DFT results

Q: What does r²SCAN give for a neutral C-on-Ni antisite in C1 Co2 Ni1 Sc1 (space group P4/mmm, No. 123) (30-atom simulation cell)?
A: The N(E) within ~0.4 eV of EF is 0.598 states/eV per atom.